Simulation summary

Crystal & Space group & Case & Method & Mean atomic volume [A^3/atom] \\
\hline
ordered Sn$_{1.25}$Si$_{0.75}$Pb & P3m1 & +1.5% equibiaxial strain in (11$\bar{2}$0) & PET-OMat-S (machine-learned potential) & 35 \\